{"formula": "LiErSe2", "sg": "R-3m", "xc": "HSE06 hybrid DFT", "remark": "4f levels left out", "theoretical band gap [eV]": 2.4}